According to transition-state theory on r2SCAN+rVV10, H2O adsorbed on a full inhibitor layer of aniline (bound by aniline + OH* → C6H6N* + H2O; 4.2 per nm²) on amorphous HfO2 with 6.7 OH per nm² (1.19 nm² cell) (remark: this method missed its lab check on layers' densities and losses; one patch of a glass that a learned potential made) has a Arrhenius activation energy of molecular desorption (250 °C) of 0.95 eV, a log10 of the prefactor of molecular desorption in s⁻¹ (250 °C) of 16.2, a log10 of the rate constant of molecular desorption in s⁻¹ (150 °C) of 4.9, a log10 of the rate constant of molecular desorption in s⁻¹ (250 °C) of 7.1, a log10 of the rate constant of molecular desorption in s⁻¹ (350 °C) of 8.6 and a log10 of the rate constant of molecular desorption in s⁻¹ (450 °C) of 9.6. At the transition-state theory on optB88-vdW//r2SCAN+rVV10 level, the reaction Ru(tmm)(CO)3 → C7H5O3Ru* + H* (by C-H scission, on the surface's metal atoms; Ru(tmm)(CO)3 = tricarbonyl(trimethylenemethane)ruthenium) at a full inhibitor layer of (dimethylamino)trimethylsilane (bound by SiMe3(NMe2) → SiC3H9* + C2H6N*; 1.1 per nm²) on O-precovered Ru(0001) (θ = 0.25 ML, hcp hollows, 2×2 structure) (at a gas pressure of 10 Pa, in a 1.76 nm² simulation cell) (remark: not checked against measurements; no path to this product was searched; the inhibitors move aside, over an unknown barrier; with estimated vibrations) shows a log10 of the reverse rate constant in s⁻¹ (250 °C) of 8.5. At the optB88-vdW//r2SCAN+rVV10 level, the reaction Mo(CO)6 → Mo(CO)5* + CO on TiN(111) capped with a complete NH layer in place of the next N layer (in-plane cell area 0.93 nm²) (remark: r2SCAN+rVV10 missed its lab check on barriers; a lower path may exist) shows an activation barrier (from the adsorbed state) of 1.22 eV and a transition-state energy (relative to the separated reactants) of 0.69 eV. According to transition-state theory on r2SCAN+rVV10, the reaction Ru(EtCp)2 → C14H17Ru* + H* (by C-H scission; Ru(EtCp)2 = bis(ethylcyclopentadienyl)ruthenium) at a full inhibitor layer of butanethiol (bound by BuSH → C4H9S* + ½ H2; 5.9 per nm²) on Cu (100), bare (at a gas pressure of 10 Pa, in a 1.01 nm² simulation cell) (remark: not checked against measurements; a surface atom is drawn up, over an unknown barrier; crowded by its periodic images; from a constrained structure, not a true saddle; its electronic state is in doubt; with estimated vibrations) has a Arrhenius activation energy of the reaction from the adsorbed state (250 °C) of 4.57 eV, a log10 of the prefactor of the reaction from the adsorbed state in s⁻¹ (250 °C) of 13.7 and a log10 of the rate constant of the reaction from the adsorbed state in s⁻¹ (250 °C) of -30.4.